{"compound": "C6H4F8N2O6", "space_group": "P-1", "system": "+1.6% biaxial strain in the (100) plane", "method": "r2SCAN+rVV10", "computed bandgap [eV]": 4.8}